{"formula": "ScIn₂GaO₆", "sg": "R3", "xc": "r2SCAN", "directional harmonic mean hole mass ⟨1/mh*⟩⁻¹ [m_0]": 1.657, "excess enthalpy over a mechanical mixture of R3 ScIn₃O₆ and R3 ScGa₃O₆ [meV per atom]": 17.69}
{"formula": "m-ZrO₂", "case": "(001) surface plane, t_film = 10.4 Å", "xc": "MACE-MPA-0 (machine-learned potential)", "surface energy σ [J m⁻²]": 1.10, "experiment": "ZrO2 (monoclinic, P21/c): mean surface energy 3.4 J/m² (surface enthalpy, anhydrous surface, averaged over facets, calorimetry on nanoparticles)"}